DFT results

HSE06 hybrid DFT predicts that an As dangling-bond centre with one As, one Ga and one In neighbour near the interface of Al2O3 and As-terminated In0.5Ga0.5As(001) (1.4 Å into the In0.5Ga0.5As from interface 2, the lower As-terminated (001) face of In0.5Ga0.5As against Al2O3, total charge 0, reaction: As-H + H′2 → As-H′ + HH′) (remark: one path at one site in one model; an end point may not be fully relaxed; more than one step, with one saddle converged; not checked against measurements) has an E(TS) w.r.t. isolated passivated site (q = 0) + gas-phase H2 of 1.09 eV.